Calculated properties

Compound & System & Functional & Remark & Activation energy from the adsorbed reactant [eV] \\
\hline
reaction MoH(Cp)* → Mo(Cp)* + H* on Si-terminated Mo3Si(110) & - & r²SCAN+rVV10//rev-vdW-DF2 & the same calculation in rev-vdW-DF2 missed its lab check & 0.43 \\
reaction cyclo[C(CH2CH3)CH2CHCHCHCH]* → PhEt* + H* on Ru(10-11) & PhEt: ethylbenzene & optB88-vdW//rev-vdW-DF2 & the same calculation in rev-vdW-DF2 missed its lab check & 0.34 \\
elementary step CHNH* → CNH* + H* over the silicon-terminated (021) facet of C49-phase TiSi2 (axis convention a < c < b) & - & r²SCAN+rVV10//rev-vdW-DF2 & the same calculation in rev-vdW-DF2 missed its lab check & 0.71 \\
surface reaction RhI* → Rh* + I* on the Si-terminated MnP-type RhSi(011) surface (axes b < a < c) & - & RPBE//rev-vdW-DF2 & the top lies below the separated reactants or products & 0.36 \\